We ran MN15-L on hexagonal WC [P-6m2] and found that its density of states within about 0.2 eV of the Fermi level is 0.128 states/eV per atom.
When rhombohedral double perovskite MnLa2NiO6 is calculated with optPBE-vdW, the volume is 12 Å³/atom.
When cubic TiNaCs2Cl6 [Fm-3m] (P = 3 GPa) is calculated with PBEsol, the spin polarisation near the Fermi level is 100 % and the largest spin moment on one atom is 0.813 μB.
We ran PBEsol on hexagonal GaCdMn4C2 [P-6m2] and found that its density of states within about 0.2 eV of the Fermi level is 0.550 states/eV per atom, its spin polarisation near the Fermi level is -18.53 % and its largest spin moment on one atom is 2.077 μB.
We ran r2SCAN on TiPtGe [P21/m] (on the lattice of VPtGe) and found that its elastic Debye temperature is 342.9 K.
We ran PBEsol on triclinic NiCoPd2Sb8 [P-1] (biaxially strained by -0.75% in the (001) plane) and found that its theoretical band gap is 0.0 eV.
When orthorhombic AlNi2Mn [Cmmm] (in the MnPt2Al lattice) is calculated with HSE06, the density of states within about 0.2 eV of the Fermi level is 0.307 states/eV per atom, the spin polarisation near the Fermi level is -21.31 % and the largest spin moment on one atom is 4.291 μB.
When tetragonal NbNaCs2OF5 [I4mm] (uniaxially strained by -1% along [110]) is calculated with SevenNet-0 (machine-learned potential), the volume is 18 Å³/atom.